Compound, System, Theory, Remark, Result
gaseous GeHEt, name: ethylhydridogermanium, CCSD(T)//ωB97X-D3(BJ), not checked against measurements, VIE 8.69 eV; IE_ad 8.27 eV; vertical EA 0.75 eV; EA_adiab 0.83 eV; vertical photodetachment energy of the anion 0.87 eV
gaseous VOCl2, name: dichlorooxovanadium, PBE0-D3(BJ)//ωB97X-D3(BJ), not checked against measurements, VIE 10.30 eV; IE_ad 9.94 eV; vertical EA 2.54 eV; EA_adiab 2.87 eV; vertical photodetachment energy of the anion 3.25 eV
gaseous GeCp2, name: bis(cyclopentadienyl)germanium, r²SCAN-D4//ωB97X-D3(BJ), not checked against measurements, VIE 7.61 eV; adiabatic ionization potential (cation consists of loosely bound fragments) 7.22 eV; adiabatic electron affinity (rearranged anion) 0.36 eV; vertical electron detachment energy of the rearranged anion 1.35 eV
gaseous Si(NH2)3, name: triamidosilicon, CCSD(T)//ωB97X-D3(BJ), not checked against measurements, VIE 6.74 eV; IE_ad 5.34 eV; vertical EA 0.31 eV; EA_adiab 0.81 eV; vertical photodetachment energy of the anion 1.51 eV
gaseous PdBr2, name: palladium dibromide, CCSD(T)//ωB97X-D3(BJ), not checked against measurements; spin-contaminated, VIE 9.76 eV
gaseous Sn(NEtMe)2, name: bis(ethylmethylamido)tin, PBE0-D3(BJ)//ωB97X-D3(BJ), not checked against measurements, VIE 7.13 eV; IE_ad 6.84 eV; vertical EA 0.15 eV; EA_adiab 0.50 eV; vertical photodetachment energy of the anion 0.74 eV
gaseous HfF3Cl, name: chlorotrifluorohafnium, r²SCAN-D4//ωB97X-D3(BJ), not checked against measurements, VIE 12.42 eV; IE_ad 12.04 eV; EA_adiab 0.65 eV; vertical photodetachment energy of the anion 2.33 eV
gaseous V(OiPr)3, name: triisopropoxovanadium, ωB97M-V//ωB97X-D3(BJ), not checked against measurements, VIE 7.31 eV; IE_ad 6.46 eV; vertical EA 0.06 eV; EA_adiab 0.91 eV; vertical photodetachment energy of the anion 1.63 eV
gaseous HfOF, name: fluorooxohafnium, B2GP-PLYP-D3(BJ)//ωB97X-D3(BJ), not checked against measurements, VIE 7.86 eV; IE_ad 7.79 eV; vertical EA 1.77 eV; EA_adiab 1.82 eV; vertical photodetachment energy of the anion 1.87 eV
gaseous Ge(vinyl)2, name: divinylgermanium, PBE0-D3(BJ)//ωB97X-D3(BJ), not checked against measurements, VIE 8.20 eV; IE_ad 7.71 eV; vertical EA 0.90 eV; EA_adiab 1.06 eV; vertical photodetachment energy of the anion 1.06 eV
gaseous ZrCp, name: (cyclopentadienyl)zirconium, r²SCAN-D4//ωB97X-D3(BJ), not checked against measurements; a ground state's spin is unsure, VIE 5.49 eV; IE_ad 5.50 eV; vertical EA 0.61 eV; EA_adiab 0.65 eV
gaseous ZnMe(OCH2CF3), "name: methyl(2,2,2-trifluoroethoxo)zinc", r²SCAN-D4//ωB97X-D3(BJ), not checked against measurements, VIE 9.75 eV; IE_ad 9.48 eV; EA_adiab 0.26 eV; vertical photodetachment energy of the anion 1.33 eV
gaseous ZnF(acac), name: (acetylacetonato)fluorozinc, B2GP-PLYP-D3(BJ)//ωB97X-D3(BJ), not checked against measurements, VIE 9.34 eV; IE_ad 8.88 eV; vertical EA 0.11 eV; EA_adiab 0.46 eV; vertical photodetachment energy of the anion 0.73 eV
gaseous CuCp(C2H4), name: (cyclopentadienyl)(ethylene)copper, ωB97M-V//ωB97X-D3(BJ), not checked against measurements, VIE 7.50 eV; IE_ad 7.31 eV
gaseous HfCl4(PMe3), name: tetrachloro(trimethylphosphine)hafnium, r²SCAN-D4//ωB97X-D3(BJ), not checked against measurements, VIE 8.98 eV; IE_ad 8.20 eV; vertical EA 0.42 eV; EA_adiab 0.81 eV; vertical photodetachment energy of the anion 1.50 eV
gaseous AlMePh, name: methyl(phenyl)aluminium, B2GP-PLYP-D3(BJ)//ωB97X-D3(BJ), not checked against measurements, VIE 6.91 eV; IE_ad 6.02 eV; vertical EA 0.70 eV; EA_adiab 1.05 eV; vertical photodetachment energy of the anion 1.34 eV
gaseous Cu(NMe2), name: (dimethylamido)copper, r²SCAN-D4//ωB97X-D3(BJ), not checked against measurements, VIE 6.98 eV; vertical EA 0.92 eV; EA_adiab 0.98 eV; vertical photodetachment energy of the anion 1.14 eV
gaseous BHF, name: fluorohydridoboron, B2GP-PLYP-D3(BJ)//ωB97X-D3(BJ), not checked against measurements, VIE 9.22 eV; vertical EA -0.12 eV; EA_adiab 0.17 eV; vertical photodetachment energy of the anion 0.50 eV
gaseous Se(OMe)2, name: dimethoxoselenium, PBE0-D3(BJ)//ωB97X-D3(BJ), not checked against measurements, VIE 8.58 eV; IE_ad 8.13 eV; EA_adiab 0.87 eV; vertical photodetachment energy of the anion 2.61 eV
gaseous Ga(acac)3, name: tris(acetylacetonato)gallium, B2GP-PLYP-D3(BJ)//ωB97X-D3(BJ), not checked against measurements, VIE 8.24 eV; IE_ad 7.57 eV; EA_adiab 0.02 eV; vertical photodetachment energy of the anion 0.48 eV
gaseous BMeI2, name: diiodo(methyl)borane, r²SCAN-D4//ωB97X-D3(BJ), this method's mean absolute error is over its lab check's limit, VIE 8.94 eV
gaseous Ir(CO)(NH3), name: ammine(carbonyl)iridium, PBE0-D3(BJ)//ωB97X-D3(BJ), not checked against measurements, VIE 7.49 eV; IE_ad 7.46 eV
gaseous NiI, name: nickel monoiodide, PBE0-D3(BJ)//ωB97X-D3(BJ), "not checked against measurements; the double hybrid and the other functionals disagree; includes a large, rough spin-orbit shift", VIE 8.43 eV
gaseous SeI4, name: selenium tetraiodide, CCSD(T)//ωB97X-D3(BJ), not checked against measurements, VIE 8.24 eV; adiabatic ionisation energy to the rearranged cation 7.57 eV; adiabatic electron affinity (rearranged anion) 3.82 eV
gaseous InBr3(py), name: tribromo(pyridine)indium, ωB97M-V//ωB97X-D3(BJ), not checked against measurements, VIE 9.84 eV; IE_ad 9.03 eV; vertical EA 0.79 eV; EA_adiab 1.34 eV; vertical photodetachment energy of the anion 1.69 eV
gaseous SiH2(iPr), name: dihydrido(isopropyl)silicon, PBE0-D3(BJ)//ωB97X-D3(BJ), not checked against measurements, VIE 8.05 eV; IE_ad 6.97 eV; vertical EA 0.62 eV; vertical photodetachment energy of the anion 1.61 eV
gaseous GaCl2(NEt2), name: dichloro(diethylamido)gallium, r²SCAN-D4//ωB97X-D3(BJ), this method's mean absolute error is over its lab check's limit, VIE 8.33 eV
gaseous MoCl2(OMe), name: dichloro(methoxo)molybdenum, ωB97M-V//ωB97X-D3(BJ), not checked against measurements, VIE 8.76 eV; IE_ad 8.07 eV; vertical EA 1.12 eV; EA_adiab 1.72 eV; vertical photodetachment energy of the anion 2.64 eV
gaseous SnMe(NMe2), name: (dimethylamido)(methyl)tin, B2GP-PLYP-D3(BJ)//ωB97X-D3(BJ), not checked against measurements, VIE 7.97 eV; IE_ad 7.52 eV; vertical EA 0.16 eV; EA_adiab 0.38 eV; vertical photodetachment energy of the anion 0.63 eV
gaseous AlMe(OSiMe3), name: methyl(trimethylsiloxo)aluminium, PBE0-D3(BJ)//ωB97X-D3(BJ), not checked against measurements, VIE 7.23 eV; adiabatic ionisation energy to the rearranged cation 6.15 eV; vertical EA 0.72 eV; EA_adiab 1.04 eV; vertical photodetachment energy of the anion 1.39 eV
gaseous SeH(NMe2), name: (dimethylamido)hydridoselenium, CCSD(T)//ωB97X-D3(BJ), not checked against measurements, VIE 9.06 eV; IE_ad 7.77 eV; adiabatic electron affinity for forming the anion as weakly bound fragments 0.42 eV; VDE (anion optimizes to a loose complex of fragments) 2.52 eV
gaseous TaCl5(NH3), name: amminepentachlorotantalum, r²SCAN-D4//ωB97X-D3(BJ), not checked against measurements, VIE 9.91 eV; IE_ad 9.57 eV; vertical EA 1.75 eV; EA_adiab 2.04 eV; vertical photodetachment energy of the anion 2.28 eV